DFT results

At the rev-vdW-DF2 level, the reaction Rh(EtCp)(chd)* → Rh(cyclo[C(CHCH3)CHCHCHCH])(chd)* + H* on Rh(100) (chd: 1,3-cyclohexadiene) shows a C-H distance in the transition state (breaking bond) of 1.40 Å, a magnitude of the transition state's imaginary frequency (rigid slab) of 550 cm-1, a net Bader charge on the adsorbate in the transition state of 0.11 e and a zero-point correction to the forward barrier of -0.13 eV. According to one-shot HSE06 on r²SCAN+rVV10 orbitals and geometries, a substrate-free ultrathin film of anatase-type TiO<sub>2</sub> (parent space group I41/amd, (101) orientation, 6 cation layers) (2×1 cell, bare, doped with 1 N for O and 1 F for O per 39 Å² cell, dopants in the second cation layer) (remark: not checked against measurements; one-shot gaps come out too wide in this compound; the k-mesh can miss a band edge) has an electron affinity (face near the dopants) of 4.06 eV, an electron affinity (far face) of 4.26 eV and a calculated band gap (counting any surface states) of 3.52 eV. According to r2SCAN meta-GGA, an O atom (bonded to 2 Ga and 1 Zn; 2.70 Å from the defect) at interstitial H (charge +1; as a hydroxyl; nearest metals Ga at 2.3 Å, Ga at 2.8 Å, Ga at 2.9 Å, Zn at 2.9 Å and Ga at 3.1 Å) in amorphous Ga-Zn oxide (Ga:Zn = 5:1) (remark: such values missed their lab check; a learned potential made the glass) has a quadrupole coupling C_Q of ¹⁷O of 5.63 MHz and a field-gradient asymmetry η of 0.53. According to HSE06 ΔSCF, an N atom (bonded to 2 H at 1.01 Å and 1 Si at 1.70 Å; bonded to the added H; 1.6 Å into the amorphous Si3N4 from the interface at the N face (000-1) of GaN) at interstitial H (charge +1; 1.9 Å into the amorphous Si3N4 from the interface at the N face (000-1) of GaN) in a stack of Si<sub>3</sub>N<sub>4</sub> on the polar planes of GaN (remark: atoms' shifts narrowly missed their lab check; one small model of the interface) has a core-level N 1s binding-energy shift (relative to the same atom without the defect) of 0.56 eV. At the RPBE level, platinum impurity at the CSL Σ5 (210)[001] symmetric tilt boundary in fcc copper (one solute atom per 0.86 nm²) (remark: only its sign in r2SCAN was checked against measurements) shows a Rice-Wang change in the work of separation per solute atom (negative if embrittling) (solute left where the cleavage finds it) of 0.55 eV. At the HSE06 hybrid DFT level, Nb on Al's site in α-Al2O3 (R-3c) (charge 0, spin 1, about C3 symmetry, nucleus: Nb with 6 O at 2.04 to 2.13 Å, part of the defect and with the most spin) (remark: transition-metal guests' couplings missed their lab check; the orbital term is left out, and may be large) shows an axial ⁹³Nb hyperfine coupling b (A∥ = a + 2b) of -39.2 MHz. According to rev-vdW-DF2, an ordered monolayer of the phosphonic acid C6H2F5O3P (R-PO(OH)2 → RPO3H* + H*, R = pentafluorophenyl, H* on a surface anion) on bare rutile SnO2(110) (1.86 molecules per nm², 2 per cell) (remark: this kind of calculation missed its lab check; sensitive to the slab's thickness; protons moved, so the layer isn't quite the equation's product) has a monolayer thickness (from the uncoated surface's top atom to the molecules', not counting H) of 5.9 Å. According to r²SCAN on HSE06 geometries, Ca on Ga's site next to F on N's site in wurtzite GaN (P63mc) (charge 0, spin 1/2, about C1 symmetry, nucleus: Ga with 4 N at 1.93 to 1.95 Å, 3.12 Å from the atom with the most spin) (remark: this charge is never the stable one) has a quadrupole coupling eQVzz/h of ⁶⁹Ga of 2.91 MHz and a net spin on the atom (in its Voronoi cell) of 0.012 electrons.